{"formula": "Ti6ReN4", "sg": "I4/mmm", "case": "(001) surface", "xc": "DFT (PBEsol)", "work function [eV]": 2.93}
{"formula": "(130)-oriented orthorhombic Hf3GeN surface", "sg": "Cmcm, #63", "xc": "r2SCAN meta-GGA", "work function [eV]": 3.90}
{"formula": "ScW2C3", "sg": "P63/mmc", "case": "(10-14) surface", "xc": "r2SCAN meta-GGA", "work function [eV]": 4.26}
{"formula": "(151)-oriented orthorhombic Ta2Nb6B surface", "sg": "Cmcm, #63", "xc": "r2SCAN meta-GGA", "work function [eV]": 4.28}
{"formula": "(101)-oriented ThSi2-type BaGe2 surface", "sg": "I4_1/amd, #141", "xc": "r2SCAN meta-GGA", "work function [eV]": 2.13}
{"formula": "Ti6Ru5OsP6", "sg": "Amm2", "case": "(120) surface", "xc": "r²SCAN+rVV10", "work function [eV]": 4.30}
{"formula": "(010)-oriented orthorhombic ScGe2 surface", "sg": "Cmcm, #63", "xc": "r2SCAN meta-GGA", "work function [eV]": 4.89}
{"formula": "(110)-oriented tetragonal WTc4Si3 surface", "sg": "I4/mcm, #140", "xc": "r2SCAN meta-GGA", "work function [eV]": 4.85}
{"formula": "(111)-oriented tetragonal MnNi4Be3 surface", "sg": "P4/mmm, #123", "xc": "r2SCAN meta-GGA", "work function [eV]": 4.67}
{"formula": "(0001)-oriented trigonal Nd3ON2 surface", "sg": "P-3m1, #164", "xc": "r2SCAN meta-GGA", "work function [eV]": 4.15}
{"formula": "SmNiB4", "sg": "Pbam", "case": "(111) surface, no spin", "xc": "r2SCAN meta-GGA", "work function [eV]": 3.13}
{"formula": "(010)-oriented monoclinic Hf5Zr2N2 surface", "sg": "C2/m, #12", "xc": "r2SCAN meta-GGA", "work function [eV]": 3.40}
{"formula": "(130)-oriented orthorhombic La6TiRu2N9 surface", "sg": "Immm, #71", "xc": "r2SCAN meta-GGA", "work function [eV]": 3.13}
{"formula": "(0001)-oriented rhombohedral Tc4C surface", "sg": "R-3m, #166", "xc": "r2SCAN meta-GGA", "work function [eV]": 4.40}
{"formula": "(511)-oriented orthorhombic FeNi2 surface", "sg": "Cmmm, #65", "xc": "r2SCAN meta-GGA", "work function [eV]": 4.64}
{"formula": "(111)-oriented cubic PtZn4 surface", "sg": "Im-3m, #229", "xc": "r2SCAN meta-GGA", "work function [eV]": 4.19}